{"compound": "hexagonal Fe2Ni7", "space_group": "No. 189", "system": "+2.4% biaxial strain in the (10-10) plane, other dimensions held", "method": "GGA-PBEsol", "density of states within about 0.2 eV of the Fermi level [states/eV per atom]": 0.972, "spin polarisation near the Fermi level [%]": -64.92, "largest spin moment on one atom [μB]": 2.704, "energy relative to the unstrained cell [meV/atom]": 17.16, "mean in-plane stress, positive in tension [GPa]": 10.29}
{"compound": "orthorhombic AlCo4Mn3", "space_group": "No. 65", "system": "+1.5% biaxial strain in the (001) plane", "method": "GGA-PBEsol", "density of states within about 0.2 eV of the Fermi level [states/eV per atom]": 0.634, "spin polarisation near the Fermi level [%]": 86.50, "largest spin moment on one atom [μB]": 2.706, "energy relative to the unstrained cell [meV/atom]": 4.816, "mean in-plane stress, positive in tension [GPa]": 4.564}
{"compound": "orthorhombic Al3Rh5", "space_group": "No. 65", "system": "+1% biaxial strain in the (010) plane", "method": "r2SCAN+SOC", "density of states within about 0.2 eV of the Fermi level [states/eV per atom]": 0.552}
{"compound": "cubic BaFeO3", "space_group": "Pm-3m", "system": "-2.4% uniaxial strain along [111]", "method": "r²SCAN", "density of states within about 0.2 eV of the Fermi level [states/eV per atom]": 0.136, "spin polarisation near the Fermi level [%]": 59.62, "largest spin moment on one atom [μB]": 3.437, "energy relative to the unstrained cell [meV/atom]": 6.887, "uniaxial stress, positive in tension [GPa]": -7.307}
{"compound": "orthorhombic Ca2Ga3LaPdPt2", "space_group": "No. 38", "system": "at 3 GPa", "method": "SG4", "density of states within about 0.2 eV of the Fermi level [states/eV per atom]": 0.547}
{"compound": "Al3S4", "space_group": "P-43m", "method": "LDA", "density of states within about 0.2 eV of the Fermi level [states/eV per atom]": 0.301, "energy relative to the C2/m structure [meV/atom]": 83.24}
{"compound": "Fe5Co2Pt", "space_group": "F222", "system": "on the lattice of Fe5Co2Ni", "method": "GGA-PBEsol", "density of states within about 0.2 eV of the Fermi level [states/eV per atom]": 1.500, "spin polarisation near the Fermi level [%]": 1.49, "largest spin moment on one atom [μB]": 2.230}
{"compound": "tetragonal GaIr4Ni3", "space_group": "No. 139", "method": "r²SCAN", "density of states within about 0.2 eV of the Fermi level [states/eV per atom]": 1.080}